{"formula": "Hf2TiFe", "sg": "Imm2, orthorhombic", "xc": "DFT-r2SCAN", "Ti–Fe nearest-neighbor distance [Å]": 2.49, "Hf–Fe nearest-neighbor distance [Å]": 2.67}
{"formula": "Ba3InCl3F6", "sg": "P63/m, hexagonal", "xc": "DFT-r2SCAN", "G [GPa]": 23.0, "E [GPa]": 59.5, "Poisson ratio": 0.29, "ρ_calc [g cm⁻³]": 4.69, "bulk modulus B [GPa]": 47.8, "universal anisotropy factor A_U": 0.11}